{"compound": "Mo/Rh(111) (single adatom, B step, triangular microfacet)", "method": "RPBE", "remark": "the adatom is metastable, as it's lower once it enters or rearranges the surface", "adsorption energy difference between the foot of the step and the terrace (step minus terrace, negative if the step is favored) [eV]": -0.750}
{"compound": "stepped W(110) surface with a single Ir adatom at a close-packed step", "method": "r2SCAN+rVV10", "remark": "the slab's magnetism may be an artefact", "adsorption energy difference between the foot of the step and the terrace (step minus terrace, negative if the step is favored) [eV]": -0.204}
{"compound": "a single Ru adatom at an A step (with a square microfacet), with Ti in every third site of its edge, of Ru(0001)", "method": "RPBE", "remark": "the adatom is metastable, as it's lower once it enters or rearranges the surface; the added element's arrangement is assumed", "adsorption energy difference between the foot of the step and the terrace (step minus terrace, negative if the step is favored) [eV]": -1.012}
{"compound": "single Ir adatom at a B-type step on Ir(111) with 50% Sn in the edge row, at every other site", "method": "RPBE", "remark": "the adatom is metastable, as it's lower once it enters or rearranges the surface; the added element's arrangement is assumed", "adsorption energy difference between the foot of the step and the terrace (step minus terrace, negative if the step is favored) [eV]": -0.882}
{"compound": "Cu adatom at a close-packed step on Cu(100) with Mg at alternate step-edge sites", "method": "RPBE", "remark": "the adatom is metastable, as it's lower once it enters or rearranges the surface; the added element's arrangement is assumed", "adsorption energy difference between the foot of the step and the terrace (step minus terrace, negative if the step is favored) [eV]": -0.421}
{"compound": "isolated platinum adatom at a B step on Pt(111)", "method": "r2SCAN+rVV10", "remark": "the slab's magnetism may be an artefact", "adsorption energy difference between the foot of the step and the terrace (step minus terrace, negative if the step is favored) [eV]": -0.940}
{"compound": "stepped Mo(110) surface with a single Ta adatom at a close-packed step", "method": "r2SCAN+rVV10", "remark": "the slab's magnetism may be an artefact", "adsorption energy difference between the foot of the step and the terrace (step minus terrace, negative if the step is favored) [eV]": -0.949}
{"compound": "Al/Al(100), single adatom at a close-packed step", "method": "GGA-PBEsol", "adsorption energy difference between the foot of the step and the terrace (step minus terrace, negative if the step is favored) [eV]": -0.319}
{"compound": "a single Co adatom at an A step (with a square microfacet) of Co(0001)", "method": "r2SCAN+rVV10", "adsorption energy difference between the foot of the step and the terrace (step minus terrace, negative if the step is favored) [eV]": -0.585}